Simulation summary

MgY$_2$Se$_4$ spinel was studied in r²SCAN+rVV10, where its energy offset between the first and second valence bands equals 0.00 eV.